{"compound": "H-Si(111) surface with each top Si atom singly terminated", "system": "etch step (*Si)3Si• + CH3F(g) → (*Si)3SiF + CH3(g) (the dangling bond taking F from CH3F), 1.15 nm² surface cell", "method": "HSE06-D3(BJ)//r²SCAN+rVV10 with a CCSD(T) cluster correction", "remark": "not checked against measurements", "E_ads = E(surface + reactant) − E(surface) − E(reactant) [eV]": -0.13, "ΔE_rxn with reactants and products at infinite separation [eV]": -0.98, "reaction energy ΔEr (free reactants to adsorbed products, desorption excluded) [eV]": -1.09, "E_des of the gaseous product [eV]": 0.11}
{"compound": "amorphous SiO2 with 4.1 OH per nm²", "system": "reaction O-H* + SiPh(OMe)3 → O-SiPh(OMe)2* + MeOH (first ligand exchange), 1.45 nm² cell", "method": "HSE06-D3(BJ)//r²SCAN+rVV10", "remark": "not checked against measurements; one patch of a glass that a learned potential made", "adsorption energy before reaction, E(adsorbed) − E(separated) [eV]": -1.64, "energy of the separated products relative to the separated reactants [eV]": -1.12, "best-site reaction energy including product desorption, from separated reactants to separated products (best of the sites found) [eV]": -1.21, "E(adsorbed products) − E(separated reactants), before desorption [eV]": -1.48, "desorption energy of the volatile product [eV]": 0.37}
{"compound": "Si0.5Ge0.5(100)-(2×1), with one Cl on each dimer atom", "system": "etch step (*Ge)(*Si)GeCl2 + HCl(g) → (*Si)GeCl3 + *GeH (HCl breaking the Ge-Ge back bond; once the site has reacted with 1 Cl2), at the Ge that starts bonded to Cl at 2.18, Cl at 2.27, Si at 2.44 and Ge at 2.52 Å, whose 2.52 Å bond breaks, 1.22 nm² cell", "method": "r²SCAN+rVV10", "remark": "not checked against measurements; includes the strain of a crowded layer; one random arrangement of the alloy", "E_ads = E(surface + reactant) − E(surface) − E(reactant) [eV]": -0.17, "ΔE (separated reactants → product) [eV]": -0.38}